Formula & Space group & Method & Result & experimental value \\
\hline
MnFe3O10P2 & #5 & r2SCAN+U & crystallographic density D_x 4.06 g/cc; energy above the lowest-energy combination of other phases 23 meV atom⁻¹ & - \\
V4Ba2As3Te & #123 & DFT-r2SCAN & crystallographic density D_x 5.94 g/cc; E_coh 4.21 eV per atom; Fermi-level density of states 0.304 per eV per atom & - \\
InZn4P5 & #2 & r2SCAN+rVV10 & crystallographic density D_x 4.49 g/cc; energy above the lowest-energy combination of other phases 42 meV atom⁻¹; E_coh 2.96 eV per atom & - \\
Mg5Si & #63 & DFT-r2SCAN & crystallographic density D_x 1.88 g/cc; energy above the lowest-energy combination of other phases 29 meV atom⁻¹; E_coh 2.28 eV per atom; Fermi-level density of states 0.24 per eV per atom & - \\
Ru3Ga4O12 & #14 & DFT-r2SCAN & crystallographic density D_x 6.74 g/cc; E_coh 5.01 eV per atom; Fermi-level density of states 0.197 per eV per atom & - \\
BaPd3Si5 & Cm & DFT-r2SCAN & crystallographic density D_x 5.69 g/cc; energy above the lowest-energy combination of other phases 104 meV atom⁻¹; E_coh 4.62 eV per atom; Fermi-level density of states 0.24 per eV per atom & - \\
NiAl3Ge3 & P-3m1 & DFT-r2SCAN & crystallographic density D_x 4.45 g/cc; energy above the lowest-energy combination of other phases 39 meV atom⁻¹; E_coh 4.06 eV per atom; Fermi-level density of states 0.18 per eV per atom & - \\
MnPo2 & #166 & r2SCAN+rVV10 & crystallographic density D_x 8.92 g/cc; energy above the lowest-energy combination of other phases 12 meV atom⁻¹; E_coh 3.00 eV per atom; Fermi-level density of states 0.49 per eV per atom & - \\
BiPO4 & P31m & DFT-r2SCAN & crystallographic density D_x 6.08 g/cc; energy above the lowest-energy combination of other phases 297 meV atom⁻¹; E_coh 4.63 eV per atom & BiPO4 (P21/m): density = 6.323 g/cm³ \\
FeScAlVN4 & P4mm & DFT-r2SCAN & crystallographic density D_x 5.12 g/cc; energy above the lowest-energy combination of other phases 196 meV atom⁻¹; E_coh 5.65 eV per atom; Fermi-level density of states 0.20 per eV per atom & - \\
AlWO5 & P21/c & r2SCAN+rVV10 & crystallographic density D_x 6.22 g/cc; energy above the lowest-energy combination of other phases 80 meV atom⁻¹; E_coh 6.23 eV per atom & - \\
ScAlTiO5 & P21/c & DFT-r2SCAN & crystallographic density D_x 4.02 g/cc; energy above the lowest-energy combination of other phases 128 meV atom⁻¹; E_coh 6.67 eV per atom & - \\